HgZn2SeTe2 [P3m1] by Stillinger-Weber (force field) => V/N 28.3 Å³/atom